Within HSE06, the Al_Ge defect (site 4 of 6) in SnGe3Si in Cm (1 out of 18) (remark: doubtful) is found to have an energy of substitution of 0.3 eV. Within r2SCAN, Zr2TaS6 in C2/m is found to have a D(E) averaged from about 0.2 eV below to about 0.2 eV above EF of 0.322 states/eV per atom. The B_i⁰ defect in Mg2ScZn9 in C2/m (36-atom supercell, elemental reference states) was studied in LDA (remark: doubtful: it includes the strain energy of another functional's geometry), where its defect formation enthalpy ΔHf equals 2.2 eV. Within PBEsol+D3(BJ), the (110) surface of Mg3Zn2Sn in P4/mmm (11.7 Å film) is found to have a work function Φ of 4.0 eV. Within MS-PBEl, Al substituting for Pt in LaPtAs in P63/mmc (1 in 8) is found to have a D(E) averaged from about 0.4 eV below to about 0.4 eV above EF of 0.486 states/eV per atom. Within HSE06, CuAlSSe in Cc is found to have a shortest nearest-neighbor distance of 2.272 angstrom. Within r2SCAN, a neutral Ga-on-Al antisite in CaGa2Al in Pnma (32-atom cell) is found to have a mean radial displacement of the defect's first coordination shell (positive outward) of -0.005 angstrom and a max. displacement of host atoms of 0.040 angstrom. Within r2SCAN, a VGeO4(110) slab in I41md (6.6 Å thick layer) is found to have an electron affinity of 5.7 eV. The (110) surface of Pb4SnTe5 in I4/mmm (9.6 Å film) was studied in HSEsol, where its calculated band gap Eg equals 1.1 eV. Experimentally, Pb0.8Sn0.2Te (alloy, Fm-3m) has a band gap of 0.21 eV (300 K, p-type, near-surface region, from extrapolation of capacitance curve, electrolyte capacitance-voltage). Within r2SCAN, an Al5P3As2(100) slab in C2 (17.6 Å thick layer) is found to have a mean nearest-neighbor separation of 2.376 angstrom, a vertical distance between the film's topmost and bottommost nuclei of 16.96 angstrom and a shortest nearest-neighbor distance of 2.315 angstrom. Within r2SCAN, the Hf_W defect (site 2 of 3) in TiW7 in P-4m2 (1 out of 28) is found to have an a of 5.078 angstrom, a c lattice constant of 5.036 angstrom, a ⟨dNN⟩ (dopant site, 14-fold coordination) of 2.970 angstrom and a change in average atomic volume of 0.849 %. Within MACE-MPA-0 (machine-learned potential), Sb substituting for Te (site 3 of 4) in MgCd5Se2Te4 in P3m1 (1 in 12) is found to have an energy of substitution of 1.4 eV. Within r2SCAN, the (110) surface of Al2Se3 in Imm2 (10.9 Å film) is found to have an electron affinity of 4.0 eV. Within LDA, the Se_S⁰ defect in Pb3CdSSe3 in P1 (32-atom supercell, elemental reference states) (remark: doubtful: it includes the strain energy of another functional's geometry) is found to have a defect formation enthalpy ΔHf of 0.1 eV. a V2Pd3(001) slab in Cmcm (4.3 Å thick layer) was studied in MEAM (force field), where its E_surf equals 1.9 J/m². Within r2SCAN, a Ta4Rh5In(110) slab in P4/mmm (8.1 Å thick layer) is found to have an E_surf of 2.4 J/m².